First-principles data

## Pca2_1 HfO2 (101) slab in vacuum (8 cation layers), biaxially strained by -3%, positive and negative faces capped with OH⁻ and H⁺ respectively, 1 of each per 34 Å² cell, polar axis [001]
r2SCAN+rVV10 results
remark: not checked against measurements
vertical distance from cation layer 1 to cation layer 2, counted from the surface with positive bound charge: 1.715 Å
vertical distance from cation layer 2 to cation layer 3, counted from the surface with positive bound charge: 1.841 Å
vertical distance from cation layer 3 to cation layer 4, counted from the surface with positive bound charge: 1.866 Å
vertical distance from cation layer 4 to cation layer 5, counted from the surface with positive bound charge: 1.864 Å
vertical distance from cation layer 5 to cation layer 6, counted from the surface with positive bound charge: 1.839 Å
vertical distance from cation layer 6 to cation layer 7, counted from the surface with positive bound charge: 1.945 Å

## unsupported (101) nanosheet comprising 8 cationic layers of orthorhombic Pbcn-ZrO2, indices defined for lattice constants 5.0, 5.6, 5.2 Å, nothing adsorbed
r2SCAN+rVV10 results
remark: not checked against measurements; the Pbcn crystal isn't quite a minimum; the film left that phase as it relaxed, and what it became depends on the search
separation of cation layers 1 and 2 (layer 1 outermost, mean of the two faces): 0.960 Å
separation of cation layers 2 and 3 (layer 1 outermost, mean of the two faces): 2.596 Å
separation of cation layers 3 and 4 (layer 1 outermost, mean of the two faces): 1.086 Å
separation of cation layers 4 and 5 (layer 1 outermost, mean of the two faces): 2.520 Å

## isolated slab with 6 metal-atom layers built from bulk P42/nmc Hf0.5Zr0.5O2 in the (001) orientation, indexed on a 3.6 × 3.6 × 5.2 Å cell, Hf and Zr in alternate planes, at +1.5% biaxial strain, bare, held to its symmetry
r2SCAN+rVV10 results
remark: not checked against measurements; keeps its phase only while its symmetry is held
separation of cation layers 1 and 2 (layer 1 outermost, mean of the two faces): 2.619 Å
separation of cation layers 2 and 3 (layer 1 outermost, mean of the two faces): 2.599 Å
separation of cation layers 3 and 4 (layer 1 outermost, mean of the two faces): 2.590 Å